the study of adsorption in HSE06+D4 (starting from r2SCAN's structures) gives the (10-10) surface of Cu3Sn [P63/mmc] an adsorption energy of S by HSE06+D4 of -1.17 eV.

the study of adsorption in HSE06+D4 (starting from r2SCAN's structures) predicts that the (100) surface of Li5GeP3 [C2/c] has an adsorption energy of S by HSE06+D4 of -0.79 eV.

the study of adsorption in HSE06+D4 (starting from r2SCAN's structures) gives the (103) surface of Tb2Cu3Ga5 [P-4m2] (remark: on one of two sides that nearly tie) an adsorption energy of S by HSE06+D4 of -2.35 eV.

the study of adsorption in HSE06+D4 (starting from r2SCAN+rVV10's structures) predicts that the (101) surface of BaCaSn [Pnma] has an adsorption energy of S by HSE06+D4 of -2.44 eV.